DFT results

| Compound | Symmetry | Method | Result | experiment |
|---|---|---|---|---|
| tetragonal strontium rhodium iridium oxide (Sr8Rh3IrO16) | I-4, No. 82 | r2SCAN | enthalpy of formation -2.22 eV/atom | - |
| tetragonal lanthanum gold indium germanide (LaAu2InGe) | P4/nmm, No. 129 | r2SCAN | enthalpy of formation -0.72 eV/atom | - |
| tetragonal intermetallic LaFeSn3 | I4mm, No. 107 | r2SCAN | La-5d N(E_F) per eV per La atom 0.36; La-4f N(E_F) per eV per La atom 0.11; Fe-3d N(E_F) per eV per Fe atom 0.76; Sn-5s N(E_F) per eV per Sn atom 0.052; Sn-5p N(E_F) per eV per Sn atom 0.26 | - |
| monoclinic La4AgSe2S | P2/m, No. 10 | r2SCAN+rVV10 | calculated bandgap 0.00 eV | - |
| monoclinic Na2H2P2O7·6H2O | C2/c, No. 15 | r2SCAN+rVV10 | convex hull distance ΔE_hull 3 meV/atom; E_coh per atom 4.08 eV/atom; calculated density 1.98 g cm⁻³ | density = 1.85 g/cm³ |
| Ti4Fe3Co | Pmmm | r2SCAN | saturation magnetization 0.13 T; DOS spin polarization at E_F 49 % | - |
| tetragonal intermetallic CrFeNi6 | P4/mmm, No. 123 | r2SCAN | average volume per atom 11.0 Å^3/atom | - |
| Hf2PdAl3 | P63/mmc | r2SCAN | saturation magnetization 0.15 T; DOS spin polarization at E_F -13 % | - |
| rhombohedral intermetallic Fr4CdBi2 | R-3m, No. 166 | r2SCAN+rVV10 | Cd 4d PDOS per atom integrated over occupied states 10; mean energy of the filled cadmium 4d states measured from the valence band edge -8.74 eV; Bi 6s PDOS per atom integrated over occupied states 1.9; mean energy of the filled bismuth 6s states measured from the valence band edge -9.69 eV; Bi 6p PDOS per atom integrated over occupied states 4.5; mean energy of the filled bismuth 6p states measured from the valence band edge -0.73 eV | - |
| hexagonal strontium copper arsenide (Sr2Cu6As3) | P-62m, No. 189 | r2SCAN | magnitude of the As quadrupole coupling constant 41.8 MHz; position of the highest-frequency peak in the arsenic NQR spectrum 21.0 MHz | - |
| orthorhombic intermetallic Pd2CuIn | Pmmn, No. 59 | r2SCAN | average Bader volume of Pd 17.0 Å^3; average Bader volume of Cu 12.2 Å^3; average Bader volume of In 14.8 Å^3 | - |
| Sr3Y4S8 | C2/m | r2SCAN+rVV10 | bare conduction-electron plasma energy E_p 3.36 eV; minimum principal-axis bare plasma energy ħω_p,min 3.08 eV; lowest plasmon energy 1.61 eV; width of the transparency window above the plasmon 2.11 eV; total solar absorptance of an opaque surface 67 %; visible light transmission (VLT) through a 10 nm film 93 % | - |
| hexagonal manganese vanadium sulfide (MnV3S6) | P6_322, No. 182 | r2SCAN | mean net atomic charge of Mn from Bader analysis 1.30 e; mean net atomic charge of V from Bader analysis 1.46 e; mean net atomic charge of S from Bader analysis -0.95 e | - |
| cubic barium lanthanum iron oxide (BaLaFe2O6) | Fm-3m, No. 225 | r2SCAN+U | density of states at the Fermi energy 0.12 per eV per atom | - |
| Pd7Pt5 | Cm | r2SCAN | calculated band-gap energy (incl. SOC) 0.00 eV | - |
| orthorhombic nickel zinc silicide (NiZnSi) | Pnma, No. 62 | r2SCAN | real dielectric function ε_1(633 nm) -1.8; imaginary part of the dielectric function at 633 nm 23 | - |
| Cr2As | P-62m | r2SCAN | density of states at the Fermi energy 0.39 per eV per atom | - |
| rhombohedral Eu3Si2S8 | R-3c, No. 167 | r2SCAN | Si–S nearest-neighbor distance 2.12 Å; Eu–S nearest-neighbor distance 2.84 Å | - |
| tetragonal barium manganese iron phosphide (BaMnFeP2) | I-4m2, No. 119 | r2SCAN | net spin moment 0.20 μ_B/atom | - |
| tetragonal intermetallic Fe3Co5 | I4mm, No. 107 | r2SCAN | Fe–Co nearest-neighbor distance 2.41 Å; Co–Co nearest-neighbor distance 2.44 Å | - |
| rhombohedral calcium bismuth indium oxide (Ca2BiInO6) | R-3, No. 148 | r2SCAN | basal-plane hole effective mass 2.5 m_0; hole effective mass along the c axis 2.8 m_0 | - |
| monoclinic copper cadmium aluminum sulfide (CuCdAlS3) | Cm, No. 8 | HSE06 | calculated bandgap 1.93 eV | - |
| tetragonal ordered Na0.5Li0.5InTe2 | I-4, No. 82 | r2SCAN+rVV10 | In 5s PDOS per atom integrated over occupied states 1.1; mean energy of the filled indium 5s states measured from the valence band edge -5.56 eV; In 5p PDOS per atom integrated over occupied states 1.7; Te 5s PDOS per atom integrated over occupied states 1.7; mean energy of the filled tellurium 5s states measured from the valence band edge -10.19 eV; Te 5p PDOS per atom integrated over occupied states 4.6 | - |
| monoclinic rubidium iron ruthenium chloride (RbFeRuCl6) | C2, No. 5 | r2SCAN+U+rVV10 | density of states effective mass for electrons 5.1 m_0; effective density of states in the conduction band at room temperature 2.9e+20 cm^-3; spacing of the two lowest conduction bands in the spin channel of the CBM 1.52 eV; ΔE from CBM to opposite-spin CBM 1.38 eV; m_h* 9.9 m_0; m*_DOS,h 7.9 m_0 | - |